Compound & Space group & Functional & Remark & Result \\
\hline
SnSiO4 & P63 & r2SCAN+D3(BJ) & - & hole mass (harmonic mean over directions) 2.993 m_e; highest zone-centre vibration of the computed cell 1161 cm⁻¹ \\
LiAgPbSnS2Se2 & P1 & DFT (r2SCAN) & - & hole mass (harmonic mean over directions) 0.773 m_e; highest zone-centre vibration of the computed cell 352.4 cm⁻¹; energy of mixing from Li2PbSnS2Se2 and Ag2PbSnS2Se2 in the C2 structure 5.949 meV/atom \\
monoclinic CuAcF$_6$ & #12 & HISS & doubtful & hole mass (harmonic mean over directions) 2.337 m_e \\
monoclinic ordered GaInTe$_{2.5}$Se$_{0.5}$ & #8 & r2SCAN+D3(BJ) & doubtful & hole mass (harmonic mean over directions) 0.602 m_e \\
tetragonal CdNaPO$_4$ & #82 & DFT-PBEsol & doubtful & hole mass (harmonic mean over directions) 4.388 m_e \\
triclinic Al$_4$SeS$_3$Cl$_4$ & #1 & r2SCAN+D3(BJ) & - & hole mass (harmonic mean over directions) 1.494 m_e; highest zone-centre vibration of the computed cell 575.1 cm⁻¹; energy of mixing from AlSCl and AlSeCl in the C2/m structure 2.021 meV/atom \\
Na2HOBr & P21/m & AM05 & doubtful & hole mass (harmonic mean over directions) 0.940 m_e \\
tetragonal Cd$_3$SrS$_4$ & #123 & AK13 & - & hole mass (harmonic mean over directions) 1.041 m_e \\
BaSr3Cl8 & Pm-3m & DFT (r2SCAN) & - & hole mass (harmonic mean over directions) 1.125 m_e; highest zone-centre vibration of the computed cell 210.1 cm⁻¹; energy of mixing from SrCl2 and BaCl2 in the Fm-3m structure 6.526 meV/atom \\
K2ScSbTe4 & P2/m & HLE17 & - & hole mass (harmonic mean over directions) 0.707 m_e \\
Li2HgSiS2Se2 & Fmm2 & r2SCAN+SOC & doubtful & hole mass (harmonic mean over directions) 0.992 m_e \\
PbB2ZrS3O3 & P1 & TASK & doubtful & hole mass (harmonic mean over directions) 2.725 m_e \\
trigonal GeScSbSe & #156 & rVV10 & doubtful: the gap is so narrow that the bands may be inverted & hole mass (harmonic mean over directions) 0.982 m_e \\
monoclinic HgCu$_2$SiSSe$_3$ & #8 & mBJ & - & hole mass (harmonic mean over directions) 0.454 m_e \\
rhombohedral Sn$_3$TiS$_6$Se$_2$ & #166 & DFT (r2SCAN) & - & hole mass (harmonic mean over directions) 0.810 m_e \\
monoclinic ZnPb$_2$O$_2$BrCl & #8 & r2SCAN+rVV10 & - & hole mass (harmonic mean over directions) 0.933 m_e; highest zone-centre vibration of the computed cell 569.0 cm⁻¹; energy of mixing from Pb2ZnO2Br2 and Pb2ZnO2Cl2 in the C2/m structure 2.241 meV/atom \\
rhombohedral Zn$_5$Ca$_2$O$_7$ & #160 & DFT-PBEsol & - & hole mass (harmonic mean over directions) 0.847 m_e \\
monoclinic ordered Cd$_{0.25}$Zn$_{0.75}$Se$_{0.75}$Te$_{0.25}$ & #8 & rev-vdW-DF2 & doubtful: the gap is so narrow that the bands may be inverted & hole mass (harmonic mean over directions) 0.146 m_e \\
monoclinic ordered CuGaSe$_{1.5}$Te$_{0.5}$ & #5 & DFT (r2SCAN) & - & hole mass (harmonic mean over directions) 0.200 m_e \\
Fr2ZnH4 & I4/mmm & SOGGA & doubtful & hole mass (harmonic mean over directions) 0.750 m_e \\
AgRbBi2S4 & C2 & DFT-PBEsol & doubtful & hole mass (harmonic mean over directions) 0.714 m_e \\
orthorhombic In$_2$S$_2$Se & #71 & DFT-PBEsol & doubtful & hole mass (harmonic mean over directions) 0.393 m_e \\
tetragonal AgCuCl$_2$ & #115 & AM05 & - & hole mass (harmonic mean over directions) 0.741 m_e; shear modulus (Hill average) 6.37 GPa; Young's modulus (Hill average) 18.22 GPa; elastic constant C11 54.06 GPa; elastic constant C12 30.95 GPa \\
tetragonal GaBF$_4$ & #121 & DFT (r2SCAN) & - & hole mass (harmonic mean over directions) 3.077 m_e \\
tetragonal MgRb$_2$SiO$_4$ & #121 & DFT-PBEsol & doubtful & hole mass (harmonic mean over directions) 3.973 m_e \\
Pb2SrS3 & Immm & DFT-PBEsol & - & hole mass (harmonic mean over directions) 0.247 m_e; shear modulus (Hill average) 31.02 GPa; Young's modulus (Hill average) 78.96 GPa; Poisson's ratio (Hill average) 0.273; longitudinal speed of sound in a polycrystal 3.954 km/s \\
orthorhombic ZnCaBaAs$_2$ & #36 & HISS & - & hole mass (harmonic mean over directions) 0.324 m_e \\
monoclinic ordered Cs$_{1.5}$K$_{0.5}$AgAs & #6 & HLE16 & - & hole mass (harmonic mean over directions) 2.723 m_e \\
orthorhombic BeCsBr$_2$Cl & #36 & EV93 & doubtful & hole mass (harmonic mean over directions) 2.038 m_e \\
K3InBr4 & I4/mmm & r2SCAN+SOC & - & hole mass (harmonic mean over directions) 0.427 m_e \\
triclinic PtPdTe$_2$O$_6$ & #2 & mTASK & - & hole mass (harmonic mean over directions) 1.595 m_e \\
Rb4Br3I & Cmmm & DFT-PBEsol & doubtful & hole mass (harmonic mean over directions) 1.563 m_e \\